Calculated properties

When the point defect Bi_Hf in monoclinic hafnia (net spin 1 μB at charge 0 and 0 μB at charge -1) is calculated with DD-r2SCAN (remark: one charge is never the lowest (negative U); such values missed their lab check), the E_rel (q = 0, from the q = -1 geometry) is 0.92 eV, the electron–phonon coupling strength (Huang–Rhys factor) in charge state 0, from the geometry of charge state -1 is 16, the effective vibrational quantum ħΩ at charge 0 along the generalized coordinate Q between charge states 0 and -1 is 52 meV, the E_rel (q = -1, from the q = 0 geometry) is 1.01 eV, the electron–phonon coupling strength (Huang–Rhys factor) in charge state -1, from the geometry of charge state 0 is 17 and the effective vibrational quantum ħΩ at charge -1 along the generalized coordinate Q between charge states 0 and -1 is 52 meV.
We ran HSE06 on the point defect Ru_C in C (carbon) (Fd-3m, #227) (net spin 0 μB at charge 0 and 1 μB at charge -1) (remark: such values missed their lab check) and found that its E_rel (q = 0, from the q = -1 geometry) is 0.35 eV, its electron–phonon coupling strength (Huang–Rhys factor) in charge state 0, from the geometry of charge state -1 is 10, its effective vibrational quantum ħΩ at charge 0 along the generalized coordinate Q between charge states 0 and -1 is 35 meV, its E_rel (q = -1, from the q = 0 geometry) is 0.28 eV, its electron–phonon coupling strength (Huang–Rhys factor) in charge state -1, from the geometry of charge state 0 is 8.9 and its effective vibrational quantum ħΩ at charge -1 along the generalized coordinate Q between charge states 0 and -1 is 31 meV.